Simulation summary

## La8Zn (space group I4/mmm, No. 139), (110) surface plane, 7.5 Å film
r2SCAN+SOC results
electron work function: 2.89 eV

## CaAu2AgAl2 (space group P-3m1, No. 164), (11-20) surface plane, 8.9 Å film
r2SCAN+SOC results
electron work function: 4.18 eV

## HfTa2WC4 (space group R3m, No. 160)
TPSS results
density of states within about 0.4 eV of the Fermi energy: 0.305 states/eV per atom

## Cr5Ir (space group P4/mmm), Au substituting for Ir, 1 in 4
DFT (r2SCAN) results
remark: doubtful
density of states within about 0.4 eV of the Fermi energy: 0.562 states/eV per atom
spin polarization near the Fermi level: 65.10 %
net μ_spin per cell: 13.68 Bohr magnetons
largest local magnetic moment (spin contribution): 2.840 Bohr magnetons

## CoNiIr2 (space group P4/mmm)
DFT (r2SCAN) results
remark: doubtful: the cell and its end members may not have kept one structure
energy of mixing ΔE_mix (reference states: CoIr3 and CoNi3, both in space group Pm-3m): -39.56 meV per atom

## EuRh2Ge2 (space group I4/mmm, No. 139)
hybrid DFT (HSE06) results
density of states within about 0.2 eV of the Fermi energy: 0.263 states/eV per atom
spin polarization near the Fermi level: 16.80 %
largest local magnetic moment (spin contribution): 6.932 Bohr magnetons

## NbV2C2 (space group R-3m, No. 166), (11-20) surface plane, 6.0 Å film
HSE03 results
remark: doubtful: it includes the strain energy of another functional's geometry
surface energy γ: 3.41 J/m2

## wurtz-kesterite Li2ZnGeSe4, Cd_Li defect (site 1 of 2), 1 in 8
PET-MAD-S 1.6+D3(BJ) (machine-learned potential) results
substitution energy E_sub: 1.42 eV

## RaSnF6 (space group R-3, No. 148), (11-20) surface plane, 11.3 Å film
hybrid DFT (HSE06) results
calculated band gap: 7.45 eV

## Mg2CdS2Se (space group Cmc21, No. 36)
DFT (r2SCAN) results
m_e*: 0.24 m0

## Ba5Sb4 (space group Cmce, No. 64), (001) surface plane, 18.0 Å film
DFT (r2SCAN) results
surface energy γ: 0.41 J/m2

## SrZrPd2 (space group P4/mmm)
r2SCAN+SOC results
density of states within about 0.2 eV of the Fermi energy: 0.591 states/eV per atom
⟨v_F⟩: 4.278 10⁵ m/s

## Ti4VN4 (space group I4/m), (001) surface, 8.4 Å film
DFT-LDA results
electron work function: 3.48 eV

## BaSrSeTe (space group R3m, No. 160)
hybrid DFT (HSE06) results
calculated band gap: 2.47 eV

## RbNa2Au3BiSb (space group R3m, No. 160)
SOGGA11 results
bulk elastic modulus: 21 GPa

## NaYSSe (space group R3m, No. 160), P_Se defect, 1 in 7
PET-OMat-S (machine-learned potential) results
substitution energy E_sub: 2.51 eV

## RuIr2Co (space group P4/mmm, No. 123)
hybrid DFT (HSE06) results
density of states within about 0.2 eV of the Fermi energy: 0.543 states/eV per atom
spin polarization near the Fermi level: -13.14 %
largest local magnetic moment (spin contribution): 2.228 Bohr magnetons

## Y4SeS2 (space group R-3m, No. 166), (10-11) surface plane, 13.3 Å film
DFT (r2SCAN) results
density of states within about 0.2 eV of the Fermi energy: 0.632 states/eV per atom

## MnAlTe4 (space group P2/m, No. 10), nanosheet, 1 layer
mBEEF results
remark: doubtful
density of states within about 0.2 eV of the Fermi energy: 0.356 states/eV per atom

## Hf2Zr2TaNb3Sn4 (space group C2, No. 5)
optPBE-vdW results
calculated band gap: 0.00 eV

## hexagonal tungsten silicide, As_W defect, 1 in 9
MS-B86bl results
remark: doubtful: it includes the strain energy of another functional's geometry
substitution energy E_sub: 4.19 eV

## Ta2NbMo5 (space group I4/mmm), (100) surface, 9.0 Å film
hybrid DFT (HSE06) results
remark: doubtful: it includes the strain energy of another functional's geometry
surface energy γ: 3.06 J/m2

## In5AlP5As (space group Pm, No. 6), Al_In[0] defect (site 5 of 5), 24-atom cell, from the pure elements
DFT (r2SCAN) results
defect formation enthalpy ΔH_f: -0.63 eV

## Cu2TeBr6 (space group R-3, No. 148), Te_Cu[0] defect, 36-atom cell, from the pure elements
HSE06+D3(BJ) results
remark: doubtful: it includes the strain energy of another functional's geometry
defect formation enthalpy ΔH_f: 2.62 eV

## Sr2FeO3F (space group I4mm, No. 107)
hybrid DFT (HSE06) results
cell length a: 3.873 Å
c: 12.98 Å

## RhPt2CuNi4 (space group I4/mmm, No. 139)
MACE-MPA-0 (machine-learned potential) results
arithmetic mean of the Voigt and Reuss shear moduli: 91.57 GPa
E_Hill: 240.4 GPa
elastic constant C11: 345.6 GPa
elastic constant C12: 124.3 GPa
elastic constant C13: 177.0 GPa
elastic constant C33: 278.5 GPa

## In3Ga3As5Sb (space group Pmm2), Bi substituting for Sb, 1 in 4
PET-OMat-S (machine-learned potential) results
substitution energy E_sub: 0.46 eV

## HfFePtAl (space group F-43m, No. 216)
AM05 results
density of states within about 0.4 eV of the Fermi energy: 0.566 states/eV per atom
spin polarization near the Fermi level: 29.92 %
largest local magnetic moment (spin contribution): 1.062 Bohr magnetons

## ordered Ti2Ge0.5Si0.5 (space group P4/mcc, No. 124), (101) surface plane, 5.8 Å film
N12 results
remark: doubtful: it includes the strain energy of another functional's geometry
surface energy γ: 2.33 J/m2

## TaMo6 (space group R-3m, No. 166)
EAM (force field) results
remark: without LO-TO splitting
highest Γ-point phonon frequency: 248 cm^-1

## CaLaCuTe3 (space group P21/m)
HSEsol results
calculated band gap: 1.10 eV

## Sc2Cu2Zn (space group P4/mbm), Ag substituting for Zn, 1 in 6
SG4 results
density of states within about 0.4 eV of the Fermi energy: 0.811 states/eV per atom